Computed values

Q: What does transition-state theory on rev-vdW-DF2//r²SCAN+rVV10 give for Hf(NO3)4 adsorbed on a full inhibitor layer of (dimethylamino)trimethylsilane (bound by SiMe3(NMe2) + H* → SiC3H9* + C2H7N; 2.5 per nm²), less one molecule per cell, on amorphous HfO2 with 6.7 OH per nm² (1.19 nm² cell, gas at 10 Pa) (remark: not checked against measurements; one patch of a glass that a learned potential made; with estimated vibrations)?
A: The log10 of the equilibrium fractional coverage by the intact molecule, ignoring reactions (250 °C) is -2.2.

Q: What does transition-state theory on rev-vdW-DF2//r²SCAN+rVV10 give for tetrakis(dimethylamido)hafnium adsorbed on a full inhibitor layer of butyltrihydroxysilane (bound by Si(nBu)(OH)3 → SiC4H11O3* + ½ H2; 5.4 per nm²) on clean copper (111) surface (1.48 nm² slab cell, gas phase at 10 Pa) (remark: not checked against measurements; the reference layer relaxed to a lower form; with estimated vibrations)?
A: The log10 of the equilibrium fractional coverage by the intact molecule, ignoring reactions (250 °C) is -11.7.

Task: estimate the transition-state theory on rev-vdW-DF2//r²SCAN+rVV10 result for tris(dimethylamino)silane adsorbed on a full inhibitor layer of aniline (bound by aniline → C6H6N* + ½ H2; 2.7 per nm²), less one molecule per cell, on clean tungsten (110) surface (1.48 nm² slab cell, gas phase at 10 Pa) (remark: not checked against measurements; with estimated vibrations).
Answer: log10 of the equilibrium fractional coverage by the intact molecule, ignoring reactions (250 °C) -6.2

Q: What does transition-state theory on rev-vdW-DF2//r²SCAN+rVV10 give for bis(ethylcyclopentadienyl)ruthenium adsorbed on a full inhibitor layer of 1,2-ethanedithiol (bound by ethanedithiol → C2H5S2* + ½ H2; 3.4 per nm²), less one molecule per cell, on clean (100)-oriented TiN surface (1.78 nm² slab cell, gas phase at 10 Pa) (remark: not checked against measurements; the reference layer relaxed to a lower form; with estimated vibrations)?
A: The log10 of the equilibrium fractional coverage by the intact molecule, ignoring reactions (250 °C) is -5.2.

Q: What does transition-state theory on ωB97M-V//r²SCAN+rVV10 give for H2 adsorbed on β-Si3N4(0001) with 6.0 OH and 6.0 NH per nm², carrying the product of O-H* + Ru(dmpd)2 → O-Ru(dmpd)* + Hdmpd (1.50 nm² slab cell, gas phase at 10 Pa) (remark: not checked against measurements; the precursor's own reaction is doubtful; the slab has a lower form)?
A: The log10 of the equilibrium fractional coverage by the intact molecule, ignoring reactions (250 °C) is -8.9.

Q: What does transition-state theory on r²SCAN+rVV10 give for tricarbonyl(trimethylenemethane)ruthenium adsorbed on a full inhibitor layer of phenol (bound by phenol → C6H5O* + ½ H2; 2.5 per nm²), less one molecule per cell, on clean ruthenium (0001) surface (1.57 nm² slab cell, gas phase at 10 Pa) (remark: not checked against measurements; with estimated vibrations)?
A: The log10 of the equilibrium fractional coverage by the intact molecule, ignoring reactions (250 °C) is 0.0.

Q: What does transition-state theory on HSE06-D3(BJ)//r²SCAN+rVV10 give for H2 adsorbed on amorphous Ta2O5 (4.7 OH per nm²) after chemisorption of molybdenocene dihydride (MoCp2H2) as O-MoH(C5H5)2* at O-H* sites with release of H2 (1.27 nm² slab cell, gas phase at 10 Pa) (remark: not checked against measurements; one patch of a glass that a learned potential made; the precursor's own reaction is doubtful; the slab has a lower form)?
A: The log10 of the equilibrium fractional coverage by the intact molecule, ignoring reactions (250 °C) is -7.5.

Q: What does transition-state theory on ωB97M-V//r²SCAN+rVV10 give for tetrakis(ethylmethylamido)hafnium adsorbed on α-cristobalite SiO2(101) with 4.9 NH2 per nm² (1.63 nm² cell, gas at 10 Pa) (remark: not checked against measurements; the slab has a lower form; the surface is metastable, as it has a lower form)?
A: The log10 of the equilibrium fractional coverage by the intact molecule, ignoring reactions (250 °C) is -8.4.